First-principles data

BZrN$_2$Cl in I$\bar{4}$m2
functional: HSE06@PBE
calculated electronic band gap: 4.05 eV

Mg$_4$Pt$_2$GaSi in P$\bar{6}$m2, (11$\bar{2}$0) face, 8.6 Å thick film
functional: DFT-HSE06
calculated electronic band gap: 0.00 eV

Ga3PAs2, (010) film, about 10 Å thick ({10-10} on the underlying hexagonal axes), with Sb for the outermost As
functional: optB86b-vdW
remark: doubtful: the gap is so narrow that the bands may be crossed or inverted
calculated electronic band gap: 0.05 eV

ordered ScP$_{0.5}$As$_{0.5}$ in R$\bar{3}$m, (11$\bar{2}$0) face, 3.8 Å thick film
functional: DFT-r2SCAN
calculated electronic band gap: 1.05 eV

La$_2$Ni$_2$Au in Cmmm, (100) face, 7.8 Å thick film
functional: DFT-HSE06
calculated electronic band gap: 0.00 eV

InGa2YSc2N6 in Amm2
functional: DFT-HSE06
calculated electronic band gap: 1.00 eV

dhcp FeH in P63/mmc
functional: HISS
calculated electronic band gap: 0.00 eV

MgYAg in P$\bar{6}$2m
functional: HSE12
calculated electronic band gap: 0.00 eV

InGaTe3 in C2, (100) surface, 6.4 Å film
functional: HISS+SOC
calculated electronic band gap: 1.30 eV

Ti$_2$FeAl$_3$ in P6$_3$/mmc, (10$\bar{1}$0) face, 13.1 Å thick film
functional: DFT-HSE06
calculated electronic band gap: 0.00 eV

Sr$_3$ZnTaNbO$_9$ in P3m1
functional: DFT-r2SCAN
calculated electronic band gap: 3.50 eV

HfTaN$_2$ in P$\bar{3}$m1
functional: DFT-r2SCAN
calculated electronic band gap: 0.00 eV

TiSnS$_2$Se$_2$ in Imm2, (110) face, 15.3 Å thick film
functional: DFT-HSE06
calculated electronic band gap: 0.93 eV

Cs$_4$Co$_2$Se$_3$SF$_2$ in Cm
functional: DFT-HSE06
calculated electronic band gap: 1.85 eV

V$_4$CoRu$_3$ in Im$\bar{3}$m
functional: DFT-PBEsol
calculated electronic band gap: 0.00 eV

MgLaSi$_2$ in I4$_1$/amd, (110) face, 7.6 Å thick film
functional: DFT-HSE06
calculated electronic band gap: 0.00 eV